Simulation summary

Compound	Space group	Case	Method	Remark	Result
rhombohedral Ga7Te10	No. 155	+1.2% uniaxial strain along [1-100]	HSE06@PBE	-	theoretical band gap 1.58 eV
Sr2HfSnO6	P4/m	-	mBJ	-	theoretical band gap 4.93 eV
tetragonal AlPO4 (aluminum phosphate)	No. 82	+2.4% uniaxial strain along [110], other dimensions held	AM05	-	lowest Γ-point phonon frequency excluding acoustic modes (imaginary reported as negative) 128.6 1/cm
rhombohedral HgCdSTe	No. 160	-	Stillinger-Weber (force field)	-	lowest Γ-point phonon frequency excluding acoustic modes (imaginary reported as negative) 55.76 1/cm
orthorhombic CuScSiO4	No. 24	at 3 GPa	rev-vdW-DF2	-	theoretical band gap 1.32 eV
tetragonal spinel lithium zinc niobate	-	+1.6% uniaxial strain along [001], other dimensions held	PET-OMAD-S (machine-learned potential)	-	E_strained − E_unstrained 1.317 meV per atom; stress along the uniaxial loading direction (positive for tension) 2.405 GPa
tetragonal CdZn3Ni8O16	No. 115	-	PBE+U	-	total magnetic moment per atom 0.29 Bohr magnetons per atom
Ba3SnO4	-	ultrathin sheet	GGA-PBEsol	doubtful	E_vac − E_CBM 2.93 eV
hexagonal AlCu	No. 187	+2% uniaxial strain along [1-100]	PET-MAD-S 1.6 (machine-learned potential)	-	E_strained − E_unstrained 2.013 meV per atom; stress along the uniaxial loading direction (positive for tension) 2.471 GPa
HfNb3C2N2	P-6m2	-	MACE-MPA-0 (machine-learned potential)	without LO-TO splitting	top zone-centre optical mode 602 1/cm
orthorhombic ZrTi9Ge6	No. 38	at 9 GPa	GGA-PBEsol	-	theoretical band gap 0.00 eV
MoReSe4	-	ultrathin sheet	DFT-LDA	doubtful: it includes the strain energy of another functional's geometry	E_f -0.40 eV/atom
monoclinic K4AgAuBi2	No. 12	+1% biaxial strain in the (100) plane	LDA (VWN)	-	average electron effective mass 0.19 m0
monoclinic InAl2AsP2	No. 8	-	GGA-PBE	without LO-TO splitting	top zone-centre optical mode 424 1/cm
monoclinic Fe4CoPtNi4	No. 6	+1.5% biaxial strain in the (001) plane	EAM (force field)	-	E_strained − E_unstrained 4.901 meV per atom; ⟨σ∥⟩ (tension positive) 4.388 GPa
tetragonal WAs	No. 109	-	DFT-LDA	-	E_f 0.08 eV/atom
ZrSiS	P4/nmm	+1.2% biaxial strain in the (001) plane	GGA-PBEsol	-	E_strained − E_unstrained 4.230 meV per atom; ⟨σ∥⟩ (tension positive) 3.598 GPa
HgMnSe2	R3m	-	SCAN	doubtful	average DOS within approximately ±0.2 eV of the Fermi level 0.013 states/eV per atom
monoclinic Hf2TiMoO8	No. 10	-	GGA-PBE	-	E_f -2.93 eV/atom
tetragonal TiRuIrAl	No. 99	+2% uniaxial strain along [110]	r²SCAN	without LO-TO splitting	top zone-centre optical mode 414 1/cm
Cu2AlGaSe4	P-3m1	-	GGA-PBE	-	volume per atom 23.2 Å^3/atom
hexagonal AuHg	No. 194	-	PET-OMat-S (machine-learned potential)	-	single-crystal elastic constant C11 56.23 GPa; single-crystal elastic constant C12 61.93 GPa; single-crystal elastic constant C13 40.00 GPa; single-crystal elastic constant C33 144.7 GPa; single-crystal elastic constant C44 14.27 GPa
monoclinic Sc3InN4	No. 12	-	HSE	-	theoretical min. direct gap 2.485 eV
C15 ScAl2	-	-	PET-OMAD-S (machine-learned potential)	-	aggregate compressional wave velocity VP 7.218 km/s; transverse elastic wave velocity in the polycrystal 4.423 km/s; elastic-constant Debye temperature TD 557.1 K